Simulation summary

With r2SCAN+D3(BJ)-ATM, we obtain for CsLuO<sub>2</sub> (P6<sub>3</sub>/mmc) a formation energy of -2.9 eV/atom.